Computed values

crystal  symmetry  method  elastic constant C44 [GPa]
trigonal SnSi₅C₆  P3m1  PET-MAD-S 1.6 (machine-learned potential)  125.9